Simulation summary

compound, case, functional, remark, ¹¹⁵In NMR quadrupolar coupling parameter C_Q [MHz], quadrupolar asymmetry parameter ηQ
low-density amorphous InGaZnO4 (5.24 g/cm³), "In atom (with a share of the trapped electrons; neighbours O at 2.08, 2.12 and 2.15 Å; nearest metal In at 2.96 Å; 5.43 Å from the defect) at interstitial H (charge -1; as a hydroxyl; nearest metals Ga at 2.5 Å, In at 2.6 Å, Zn at 2.8 Å, In at 3.0 Å and In at 3.1 Å)", HSE06 on r2SCAN geometries, "such values missed their lab check, which had only other elements; a learned potential made the glass; metals trap two of the electrons, and in HSE06 such forms are almost never as stable as charge +1", -273, 0.30